[PBEsol+D3(BJ)] tetragonal NpAsS [P4/nmm, tetragonal], (100) facet, thickness t = 5.7 Å: work function φ = 3.99 eV
[DFT (PBEsol)] triclinic Y3Ge2Si2 [P-1, triclinic]: DOS within ~0.4 eV of EF = 0.411 states/eV per atom
[DFT (PBEsol)] trigonal AgAuCuSn [P3m1, trigonal], (11-20) facet, thickness t = 6.3 Å: surface energy σ = 0.83 J m-2
[DFT-LDA] trigonal BaCu2Se2 [P-3m1, trigonal], (11-20) facet, thickness t = 10.4 Å: EA = 3.02 eV
[r²SCAN+SOC] monoclinic NbPd [C2/m, monoclinic], (100) facet, thickness t = 13.6 Å: DOS within ~0.2 eV of EF = 0.893 states/eV per atom
[DFT (PBEsol)] AuAg4 [I4/mmm], (110) surface, 4.1 Å film: surface energy σ = 1.17 J m-2
[HSE06 hybrid DFT] tetragonal LaIr2Al2 [P4/nmm, tetragonal], (100) facet, thickness t = 6.4 Å: calculated bandgap energy = 0.00 eV
[r2SCAN meta-GGA] monoclinic Hf2Ni2Si3 [P2_1/m, monoclinic], point defect V_Si (q = 0) (6-fold site), simulation box of 28 atoms: DOS within ~0.4 eV of EF = 0.416 states/eV per atom
[TASK] willemite-type zinc germanate: calculated bandgap energy = 3.93 eV [expt.: band gap 4.6 eV (willemite)]
[PBEsol+DMFT] iron metagermanate clinopyroxene [C2/c, monoclinic]: largest long-lived d-shell local moment in the paramagnetic state = 3.860 Bohr magnetons, highest instantaneous on-site magnetic moment of the d electrons = 3.879 Bohr magnetons
[DFT-LDA] rhombohedral SnSi3CGe3 [R3m, rhombohedral], (11-20) facet, thickness t = 7.6 Å: work function φ = 4.72 eV
[r2SCAN meta-GGA] orthorhombic ordered Ba0.5Ca0.5ZnSn [Imm2, orthorhombic] (remark: doubtful: it includes the strain energy of another functional's geometry): ΔE_mix vs. P63/mmc BaZnSn and P63/mmc CaZnSn = 27.57 meV/atom
[r2SCAN meta-GGA] hexagonal Nb4GeC2Sb [P-6m2, hexagonal], (11-20) facet, thickness t = 8.2 Å: avg. NN distance rNN = 2.289 angstrom, film thickness (nucleus to nucleus) = 7.517 angstrom, separation of the closest pair of atoms = 2.072 angstrom
[DFT (PBEsol)] tetragonal CsCl2 [I4/mmm, tetragonal], (110) facet, thickness t = 10.0 Å: valence band maximum below the vacuum level = 5.88 eV
[DFT (PBEsol)] rhombohedral Sc3C [R-3m, rhombohedral]: atomic volume = 19.1 A^3/atom
[DFT (PBEsol)] NbRh [P2/m], (001) surface, 18.0 Å film: surface energy σ = 2.41 J m-2
[HISS] monoclinic V9Mo2 [C2/m, monoclinic], point defect Zr_V (site 3 of 5), 11.1% Zr substitution (remark: doubtful: it relaxed to a cell whose proportions differ from the given one's by over 8%): DOS within ~0.4 eV of EF = 0.772 states/eV per atom
[vdW-DF-cx] orthorhombic Cu2SiS2Se [Imm2, orthorhombic], (010) facet, thickness t = 22.0 Å: calculated min. direct gap = 0.497 eV
[r2SCAN meta-GGA] MgLa2SiO6 [I4/m]: calculated bandgap energy = 4.01 eV
[DFT-LDA] orthorhombic ScAuO3 [Cmmm, orthorhombic], point defect Au_i (q = 0), 30-atom supercell, referenced to the pure elements (remark: doubtful: it includes the strain energy of another functional's geometry): defect formation enthalpy ΔHf = 2.99 eV
[HSE06 hybrid DFT] zinc silicate-I: calculated maximum gap around the Fermi energy = 4.780 eV, calculated energy gap between occupied and unoccupied states = 4.780 eV [expt.: band gap 5.4 eV (willemite)]
[r2SCAN meta-GGA] orthorhombic zinc metavanadate [Amm2, orthorhombic]: unit-cell edge length a = 5.144 angstrom, cell length b = 5.378 angstrom, cell parameter along the c axis = 9.646 angstrom
[r²SCAN+rVV10] SrNi6P2 [P4/mmm]: DOS within ~0.4 eV of EF = 0.975 states/eV per atom, spin polarisation of the electronic states near the Fermi level = -28.74 %, maximum local spin moment = 0.788 Bohr magnetons
[PBEsol+D3(BJ)] orthorhombic Li2B2S5 [Cmcm, orthorhombic], point defect C_B, site fraction 1/8 (remark: doubtful: it includes the strain energy of another functional's geometry): substitutional energy = 3.12 eV
[r2SCAN meta-GGA] tetragonal Zr2Co2Cu [P4/mbm, tetragonal], (101) facet, thickness t = 12.2 Å: avg. NN distance rNN = 2.459 angstrom, film thickness (nucleus to nucleus) = 11.16 angstrom, separation of the closest pair of atoms = 2.308 angstrom
[DFT (PBEsol)] Sr8SnPbO12 [R-3]: median optical transition energy E_med = 7.784 eV, ΔE_mix vs. R-3c Sr4SnO6 and R-3c Sr4PbO6 = 0.507 meV/atom
[HSE06 hybrid DFT] orthorhombic Hg3Se2Te [Pmm2, orthorhombic], point defect In_Hg (site 4 of 4), site fraction 1/12: calculated energy gap between occupied and unoccupied states = 0.000 eV
[SOGGA] orthorhombic ordered Ga0.75Al0.25P0.75As0.25 [Pmm2, orthorhombic], point defect As_P (q = 0) (site 4 of 6), 32-atom supercell, referenced to the pure elements (remark: doubtful: it includes the strain energy of another functional's geometry): defect formation enthalpy ΔHf = 0.22 eV
[HSE06 hybrid DFT] monoclinic yttrium pentaphosphide [P2_1/m, monoclinic], (001) facet, thickness t = 10.3 Å (remark: doubtful): work function φ = 3.95 eV
[HSE06 hybrid DFT] tetragonal Zr2MnIr2NiAl2 [P-4m2, tetragonal], point defect Mo_Zr, site fraction 1/8 (remark: doubtful: it includes the strain energy of another functional's geometry): substitutional energy = 1.46 eV
[r2SCAN meta-GGA] tetragonal YTe2 [P4/nmm, tetragonal], (100) facet, thickness t = 19.7 Å: avg. NN distance rNN = 3.114 angstrom, film thickness (nucleus to nucleus) = 18.98 angstrom, separation of the closest pair of atoms = 3.016 angstrom
[HSE06 hybrid DFT] monoclinic KTiPSe5 [C2/m, monoclinic]: calculated min. direct gap = 1.940 eV